third transition state in the aqueous cleavage of the Si-N bond of Si(NH2)F2-N(SiH3)2 (a cluster model of silicon nitride) by HF with H3O⁺, 3 further explicit waters, etchant at 1 mol/L, its parts already together, associative path; at this point: H transfer | ωB97M-V/SMD//B3LYP-D4 | Si(central)–N(leaving) Wiberg index: 0.54 | IAO net charge q(Si) of the central atom: 1.90 e | IAO charge q(N) of the leaving atom: -1.25 e